First-principles data

[GGA-PBEsol] SrIn₂Bi₂ (P6₃/mmc): bulk modulus = 34 GPa
[r²SCAN] DyIr₂Si₂ (I4/mmm): bulk modulus = 191 GPa